We ran r²SCAN on Fe15Ir (Pm-3m) and found that its relative volume increase due to zero-point motion is 0.54 % of volume, its mean atomic volume Vat (T = 300 K) is 12.10 Å³ per atom, its density ρ at room temperature is 8.83 g cm⁻³, its static-lattice bulk modulus is 186 GPa, its incompressibility at 0 K is 182 GPa and its incompressibility at room temperature is 176 GPa. When MoSbOF9 (P2_1/c) is calculated with r2SCAN and r2SCAN+rVV10, the static relative permittivity is 4.6. We ran r²SCAN on Ba2MgGe2O7 (P-42_1m) and found that its heat capacity per unit mass at room temperature is 0.419 J g⁻¹ K⁻¹. We ran r²SCAN on SrMgZnF6 (P-31c) (absolute temperature 300 K) and found that its lattice thermal conductivity κL in the a direction is 3.9 W/mK, its b-direction phonon thermal conductivity kph is 3.9 W/mK and its lattice thermal conductivity along the c axis is 3.1 W/mK. We ran HSE06 on AgZrGe2O7 (C2) and found that its clamped-ion dielectric permittivity ε(∞) is 4.30, its index of refraction (n) is 2.07, its birefringence Δn is 0.273, its reflectivity below the band gap is 0.122 and its electronic contribution to the polarizability is 18.3 Å³ per formula unit. When dicalcium lead tetraoxide (Ca2PbO4) (Pbam) (absolute temperature 600 K) is calculated with r²SCAN, the upper cut-off frequency enclosing 50% of the integrated spectral thermal conductivity κ(ω) is 67 cm⁻¹ and the upper cut-off frequency enclosing 90% of the integrated spectral thermal conductivity κ(ω) is 251 cm⁻¹. When Ba2ZrTiO6 (Fm-3m) is calculated with r²SCAN, the cell volume per atom is 13.7 Å³ per atom. We ran r2SCAN+SOC on n-type carriers in La3TaO7 (P-1) and found that its 600 K Seebeck coefficient when doped to 1e+18 carriers per cubic centimeter is -707 μV/K, its 600 K Seebeck coefficient when doped to 1e+19 carriers per cubic centimeter is -508 μV/K, its 600 K Seebeck coefficient when doped to 1e+20 carriers per cubic centimeter is -310 μV/K and its 600 K Seebeck coefficient when doped to 1e+21 carriers per cubic centimeter is -117 μV/K. When electrons in Ba2ZnO3 (C2/c) is calculated with r2SCAN+SOC, the 900 K Seebeck coefficient when doped to 1e+18 carriers per cubic centimeter is -526 μV/K, the 900 K Seebeck coefficient when doped to 1e+19 carriers per cubic centimeter is -330 μV/K and the 900 K Seebeck coefficient when doped to 1e+20 carriers per cubic centimeter is -150 μV/K. We ran r²SCAN on CaPd2P2 (I4/mmm) and found that its percentage lattice strain Δa/a at 1% volume dilatation is 0.39 and its percent change in lattice parameter c per 1% change in volume is 0.22. We ran r²SCAN on Zn2PtO4 (Imma) (remark: without LO-TO splitting) and found that its highest phonon wavenumber at q = 0 (without LO–TO splitting) is 632 cm⁻¹. When Ca3BN3 (P4/mmm) is calculated with r²SCAN (remark: without LO-TO splitting), the highest phonon wavenumber at q = 0 (without LO–TO splitting) is 1724 cm⁻¹. When dipotassium tetrachloroplatinate (K2PtCl4) (P4/mmm) is calculated with r2SCAN and r2SCAN+rVV10, the static relative permittivity is 4.7. We ran r²SCAN on BaBiO(BO3) (Pnma) (absolute temperature 300 K) and found that its cubic force at classical thermal amplitudes (% of harmonic) is 15, its percent of heat-carrying phonon scattering due to four-phonon processes is 9 and its percentage contribution of tunneling to thermal conductivity is 10. When n-type carriers in CaAu2(SO4)4 (C2/m) is calculated with HSE06+SOC (remark: The electrons are so heavy that they may hop rather than move in bands, which the calculation assumes), the 300 K Seebeck coefficient when doped to 1e+18 carriers per cubic centimeter is -748 μV/K, the 300 K Seebeck coefficient when doped to 1e+19 carriers per cubic centimeter is -550 μV/K, the 300 K Seebeck coefficient when doped to 1e+20 carriers per cubic centimeter is -350 μV/K and the 300 K Seebeck coefficient when doped to 1e+21 carriers per cubic centimeter is -142 μV/K. We ran r2SCAN+SOC on La2Ti2O5Se2 (C2/m) (remark: The undoped crystal's own electrons and holes change the coefficient by 10 μV/K or more up to 10¹⁸ per cm³ at 900 K, and the second set's often at heavier doping and lower temperature too. Those values hang on the gap, and on giving electrons and holes the same relaxation time. r2SCAN usually makes a gap too narrow. HSE06 gives these bands a gap of 1.50 eV) and found that its 600 K intrinsic carrier concentration is 4.1e+16 cm⁻³ and its 900 K intrinsic carrier concentration is 1.1e+18 cm⁻³.